Computed values

unsupported (001) nanosheet comprising 6 cationic layers of orthorhombic Pca21-HfO2, polar axis c, 1×2 cell, with 2 × (OH⁻ added on the positive face and H⁺ added on the negative face), doped with 1 Al for Hf and 1 F for O per 52 Å² cell, dopants in the outermost cation layer at the polarization's positive face by PBEsol on r2SCAN+rVV10 geometries (remark: the same calculation in r2SCAN+rVV10 missed its lab check) → dopant site energy relative to the mid-film position (negative = more stable) -1.189 eV per Al